| Compound | Symmetry | Case | Theory | Remark | Result |
|---|---|---|---|---|---|
| Nb2CoCuAl4 | R-3m | - | OFR2 | - | DOS near E_F (about ±0.2 eV) 0.707 states/eV per atom |
| Sn₂In₃PtSr₃ | P6̄2m, hexagonal | - | revTPSS | - | DOS near E_F (about ±0.2 eV) 0.381 states/eV per atom |
| Au3Cu | Pmmn | +1.6% biaxial strain in the (001) plane | r2SCAN meta-GGA | - | DOS near E_F (about ±0.2 eV) 0.301 states/eV per atom; strain energy 3.909 meV per atom; average in-plane stress (σ_xx + σ_yy)/2 (tensile > 0) 2.001 GPa |
| WC-type ruthenium monoboride | - | - | HSE06 hybrid DFT | - | DOS near E_F (about ±0.2 eV) 0.200 states/eV per atom; mean magnitude of the group velocity on the Fermi surface 8.819 10⁵ m/s |
| In₂O₂Te | I4/mmm, tetragonal | - | DFT-LDA | - | DOS near E_F (about ±0.2 eV) 0.211 states/eV per atom |
| V₂Nb₅ | R3̄m, rhombohedral | - | HSE06 hybrid DFT | - | DOS near E_F (about ±0.2 eV) 1.102 states/eV per atom |
| Na2NiH4 | I4/mmm | - | HSE06 hybrid DFT | - | DOS near E_F (about ±0.2 eV) 0.112 states/eV per atom; elastic tensor component C13 25.31 GPa; elastic tensor component C33 41.58 GPa; elastic tensor component C44 25.63 GPa |
| V3Re3Sb2 | R32 | - | HSE06 hybrid DFT | - | DOS near E_F (about ±0.2 eV) 0.425 states/eV per atom |
| Zr4FeNiSb2 | Pm | on the lattice of Zr4FeNiAs2 | DFT (PBEsol) | - | DOS near E_F (about ±0.2 eV) 0.788 states/eV per atom |
| ordered TiI₂.₅Br₀.₅ | Amm2, orthorhombic | - | rev-vdW-DF2 | - | DOS near E_F (about ±0.2 eV) 0.751 states/eV per atom |
| Fe₂RuTi | P4/mmm, tetragonal | at the lattice parameters of VRuFe₂ | revTPSS | - | DOS near E_F (about ±0.2 eV) 1.118 states/eV per atom; mean magnitude of the group velocity on the Fermi surface 3.134 10⁵ m/s; spin polarization around the Fermi energy -30.99 %; largest single-site spin moment (m_max) 1.494 μB |
| In₄Pt | Im3̄m, cubic | - | optB88-vdW | doubtful | DOS near E_F (about ±0.2 eV) 0.588 states/eV per atom |
| PtTi₂Hf | Ama2, orthorhombic | - | DFT (PBEsol) | - | DOS near E_F (about ±0.2 eV) 1.205 states/eV per atom |
| OsKOCl₄ | C2/m, monoclinic | - | MVS | - | DOS near E_F (about ±0.2 eV) 0.405 states/eV per atom; spin polarization around the Fermi energy -53.08 % |
| NbRbCsCl₄Br₂ | I4̄m2, tetragonal | uniaxial ε_[001] = +3%, ε_⊥ = 0 | r2SCAN meta-GGA | - | DOS near E_F (about ±0.2 eV) 1.234 states/eV per atom; strain energy 1.136 meV per atom; tension-positive uniaxial stress 0.514 GPa |
| NiMo₄Ru | P3m1, trigonal | - | SOGGA | - | DOS near E_F (about ±0.2 eV) 0.948 states/eV per atom |
| ZnFe₂Hf₂ | Immm, orthorhombic | - | DFT (PBEsol) | - | DOS near E_F (about ±0.2 eV) 0.776 states/eV per atom |
| Sn | Fm-3m | - | r2SCAN meta-GGA | - | DOS near E_F (about ±0.2 eV) 0.503 states/eV per atom; mean magnitude of the group velocity on the Fermi surface 15.73 10⁵ m/s |
| In₂Au₄Ca | I4/mmm, tetragonal | (100)-plane biaxial strain: -2% | HSE06 hybrid DFT | - | DOS near E_F (about ±0.2 eV) 0.264 states/eV per atom |
| iron(II,III) sulfide | R3̄m, rhombohedral | - | rVV10 | doubtful | DOS near E_F (about ±0.2 eV) 1.031 states/eV per atom; spin polarization around the Fermi energy 51.07 % |
| Mn4FeCo3 | Pmmm | - | r2SCAN meta-GGA | - | DOS near E_F (about ±0.2 eV) 0.645 states/eV per atom; spin polarization around the Fermi energy 84.40 %; largest single-site spin moment (m_max) 3.043 μB |
| InZr₂N MAX phase | - | -1% strain applied along the [0001] axis | r2SCAN+SOC | - | DOS near E_F (about ±0.2 eV) 0.405 states/eV per atom; strain energy 0.886 meV per atom; tension-positive uniaxial stress -1.776 GPa |
| PtTa₃ | Cmmm, orthorhombic | 8 GPa | HSE06 hybrid DFT | - | DOS near E_F (about ±0.2 eV) 0.749 states/eV per atom; mean magnitude of the group velocity on the Fermi surface 4.597 10⁵ m/s |
| Mo₅Ti₂ | C2/m, monoclinic | - | DFT (PBEsol) | - | DOS near E_F (about ±0.2 eV) 0.737 states/eV per atom |
| PdIn6 | P4/mmm | - | HSE12s+SOC | - | DOS near E_F (about ±0.2 eV) 0.407 states/eV per atom |
| PtCo₂PdGe₂ | P3m1, trigonal | - | PBEsol+SOC | - | DOS near E_F (about ±0.2 eV) 0.771 states/eV per atom |
| TiRu₄Nb₃ | I4/mmm, tetragonal | - | AM05 | - | DOS near E_F (about ±0.2 eV) 0.907 states/eV per atom |
| Mo2WN | P63/mmc | - | r2SCAN meta-GGA | - | DOS near E_F (about ±0.2 eV) 0.648 states/eV per atom |
| In2SbAl2P5 | I-4m2 | on the lattice of In2GaAl2P5 | r2SCAN meta-GGA | - | DOS near E_F (about ±0.2 eV) 0.219 states/eV per atom |
| Zr₄SiCdC₂ | P6̄m2, hexagonal | - | DFT-LDA | - | DOS near E_F (about ±0.2 eV) 0.539 states/eV per atom |
| SnNiPd₂ | P4/mmm, tetragonal | - | GAM | - | DOS near E_F (about ±0.2 eV) 0.543 states/eV per atom; mean magnitude of the group velocity on the Fermi surface 1.941 10⁵ m/s |
| D0a Ni₃Mo | - | - | r2SCAN+rVV10 | - | DOS near E_F (about ±0.2 eV) 0.742 states/eV per atom |